Calculations on Hf2 O8 Si1 Sn1 (No. 119) with DFT-PBEsol (remark: doubtful) yield a hole effective mass (harmonic mean over directions) of 3.817 mₑ.